{"compound": "TaNbSnO₆", "space_group": "Cm", "method": "DFT (PBEsol)", "formation energy from the elements [eV/atom]": -2.44}
{"compound": "Y4Si3Ge3", "space_group": "Cm", "method": "r2SCAN meta-GGA", "Ge–neighbour distance averaged over the 8 closest atoms [Å]": 2.913, "Si–neighbour distance averaged over the 8 closest atoms [Å]": 2.861}
{"compound": "WPt₂", "space_group": "C2/m", "method": "TM", "density of states within about 0.4 eV of the Fermi energy [states/eV per atom]": 0.518}
{"compound": "SrRu₂GeAs", "space_group": "I4mm", "method": "r2SCAN meta-GGA", "unit-cell edge length a [Å]": 4.252, "cell parameter along the c axis [Å]": 10.63, "density [g/cm^3]": 7.556, "mean nearest-neighbour distance [Å]": 2.608, "minimum nearest-neighbour distance [Å]": 2.419}